Within GGA-PBEsol, a neutral iridium-on-palladium antisite defect (4-fold site) in Ga4Pd3IrCa2 (space group P-4m2) (30 atoms per supercell, pure elements as reference) is found to have a formation energy of 0.49 eV. Within r²SCAN, an oxygen-for-nitrogen substitution (next to 3 Hf and 3 V) in Ga2V3HfN2 (space group P3m1) (1-in-8 replacement) is found to have a substitution energy of -0.83 eV. A neutral Ge vacancy in PdNi3GeSi3 (space group Pm) (32-atom cell) was studied in GAM, where its density of states within about 0.4 eV of the Fermi level equals 0.321 states/eV per atom. Sr substituting for Ta in M-YTaO4 (space group C2/c) (1 in 4) was studied in optB86b-vdW, where its net spin moment of the cell equals 3 μB and its largest spin moment on one atom equals 0.456 μB. Within r2SCAN+SOC, a gold-for-silver substitution in AgCa2 (space group I4/mmm) (1-in-9 replacement) is found to have a density of states within about 0.4 eV of the Fermi level of 0.782 states/eV per atom. The (110) surface of LiZrRhPb (space group F-43m) (11.5 Å film) was studied in rMS-RPBEl, where its work function equals 3.00 eV. A neutral interstitial helium atom in Bi2SnLa (space group P4/mmm) (periodic cell with 32 atoms) was studied in r²SCAN, where its density of states within about 0.4 eV of the Fermi level equals 0.564 states/eV per atom. Within GGA-PBEsol, a neutral missing nickel atom (site 2 of 2) in Ni3PdTi8 (space group P4/mmm) (periodic cell with 48 atoms) is found to have a mean outward shift of the defect site's first shell of neighbours of -0.069 Å and a largest shift of a host atom of 0.091 Å. An yttrium-for-zirconium substitution (11-fold site) in Bi2Zr6As (space group P31m) (1-in-18 replacement) was studied in HSE06, where its substitution energy equals -0.46 eV. Ti2ZrHfTe6 (space group Pm) was studied in SOGGA, where its density of states within about 0.4 eV of the Fermi level equals 0.665 states/eV per atom and its energy of mixing from ZrTiTe3 and HfTiTe3 in the P21/m structure equals 0.080 meV/atom. InNiRuZr (space group F-43m) was studied in r²SCAN, where its density of states within about 0.2 eV of the Fermi level equals 0.728 states/eV per atom and its mean Fermi velocity equals 3.689 10⁵ m/s. A tin-for-indium substitution in InAg2NaCl6 (space group R3) (1-in-4 replacement) was studied in r2SCAN+rVV10, where its net spin moment of the cell equals 1 μB and its largest spin moment on one atom equals 0.289 μB. Within GGA-PBEsol, IrBaGe(1 0 0) surface (space group P4/nmm) (10.5 Å slab) is found to have a density of states within about 0.2 eV of the Fermi level of 0.619 states/eV per atom. The (11-20) surface of W4Mo3 (space group R3m) (6.7 Å film) was studied in r²SCAN, where its mean distance to the nearest neighbour equals 2.673 Å, its distance between the film's outermost nuclei equals 4.345 Å and its shortest distance between two atoms equals 2.656 Å. Within r2SCAN-L, Zn2Au2La (space group I4/mmm) is found to have a density of states within about 0.4 eV of the Fermi level of 0.565 states/eV per atom. Within WC, Nb2HfTi2C5 (space group R3m) is found to have a density of states within about 0.4 eV of the Fermi level of 0.281 states/eV per atom. Within TASK, the (11-20) surface of KClF6 (space group R-3) (11.2 Å film) is found to have an ionization energy of 8.39 eV. HgCd2S2Te(1 0 0) surface (space group Imm2) (12.9 Å slab) was studied in PET-MAD-S 1.6 (machine-learned potential), where its surface energy equals 0.30 J/m2. A neutral missing lead atom (site 2 of 2) in Pb2Cd2RbCs3 (space group Pm) (32 atoms per supercell, pure elements as reference) was studied in HSE06 (remark: doubtful: it includes the strain energy of another functional's geometry), where its formation energy equals 1.66 eV. A neutral silver-on-tellurium antisite defect in AgSc6Te2 (space group P-62m) (27 atoms per supercell, pure elements as reference) was studied in GGA-PBEsol, where its formation energy equals 2.78 eV. Within GGA-PBEsol, a neutral interstitial hydrogen atom in Sr4Ba5 (space group I4/mmm) (Ba-rich environment, 27 atoms per supercell) is found to have a formation energy of -0.70 eV. Within r2SCAN-L, B2 AlPd (space group Pm-3m) (remark: doubtful) is found to have a density of states within about 0.4 eV of the Fermi level of 0.338 states/eV per atom. A molybdenum-for-aluminum substitution (next to 6 Al and 6 Co) in Al5Co2 (space group P6_3/mmc) (1-in-20 replacement) was studied in r2SCAN+rVV10, where its density of states within about 0.4 eV of the Fermi level equals 0.339 states/eV per atom. Within GGA-PBEsol, Sr2O5I (space group C2) is found to have a density of states within about 0.2 eV of the Fermi level of 0.401 states/eV per atom.